First-principles data

| compound | symmetry | theory | energy of mixing ΔE_mix (reference states: HfSe and HfTe, both in space group I41md) [meV per atom] |
|---|---|---|---|
| Hf4Te3Se | C2, monoclinic | RPA@r2SCAN | 44.39 |